Computed values

With PBEsol, we obtain for the (110) surface of MnNi2Al [Fm-3m] (8.1 Å film) a N(E) within ~0.2 eV of EF of 0.643 states/eV per atom, a spin polarization P close to the Fermi level of -19.58 % and a largest atomic spin magnetic moment of 3.474 Bohr magnetons.
Calculations on the (100) face of D022 ZrAl3 [I4/mmm] (7.9 Å slab) with PBEsol yield a N(E) within ~0.2 eV of EF of 0.688 states/eV per atom.
With PBE, we obtain for the (110) face of tetragonal AlCu [P4/mmm] (18.0 Å slab) a N(E) within ~0.2 eV of EF of 0.339 states/eV per atom.
With AM05, we obtain for trigonal GaAlNAs [P3m1] a N(E) within ~0.2 eV of EF of 0.143 states/eV per atom.
Calculations on ScZrCu2 [P4/mmm] with PBEsol yield a N(E) within ~0.2 eV of EF of 1.092 states/eV per atom and a mean Fermi speed of 2.743 10⁵ m/s.
Calculations on the (0001) surface of hcp Sc [P63/mmc] (10.2 Å film) with LDA yield a N(E) within ~0.2 eV of EF of 2.561 states/eV per atom.
With r2SCAN, we obtain for rhombohedral NiTe [R-3m] a N(E) within ~0.2 eV of EF of 0.633 states/eV per atom and a mean Fermi speed of 5.420 10⁵ m/s.
With WC, we obtain for the (0001) face of hexagonal WRu3 [P63/mmc] (8.6 Å slab) a N(E) within ~0.2 eV of EF of 1.022 states/eV per atom.